compound & symmetry & system & theory & result \\
\hline
SrGe$_{3}$Te$_{4}$ & Pm, monoclinic & - & r2SCAN-L & computed band gap 0.69 eV \\
Fe$_{4}$Ni$_{3}$ intermetallic & I4/mmm, tetragonal & uniaxial [001] strain of -3.6% & SCAN+rVV10 & total magnetic moment per atom 1.90 Bohr magnetons per atom \\
rhodium tin telluride RhSnTe & P2$_{1}$/c, monoclinic & (010) in-plane biaxial strain of +3% & DFT-PBEsol & cell volume per atom 22.9 Å3/atom \\
ordered Mg$_{0.25}$Zn$_{0.75}$S$_{0.25}$Te$_{0.75}$ & R3m, rhombohedral & - & PET-OMat-S (machine-learned potential) & ΔE$_{f}$ -0.59 eV per atom \\
IrNiCu$_{2}$ intermetallic & C2/m, monoclinic & (100) in-plane biaxial strain of -1% & HSE12s+SOC & computed band gap 0.00 eV \\
InGa2Al3P6 & P3m1 & - & DFT-r2SCAN & direction-averaged hole mass m$_{h}$ (harmonic mean) 0.393 m0; polycrystalline shear modulus in the Voigt-Reuss-Hill approximation 48.69 GPa; VRH Young's modulus 122.7 GPa; c$_{11}$ 155.3 GPa; c$_{12}$ 55.83 GPa \\
C$_{3}$IN & P2$_{1}$/m, monoclinic & using the C$_{3}$BrN cell parameters & SCAN+rVV10 & computed direct gap E$_{g}$,dir 3.412 eV \\
strontium platinum phosphide SrPtP$_{6}$ & C2/m, monoclinic & - & AM05 & ΔE$_{f}$ -0.46 eV per atom \\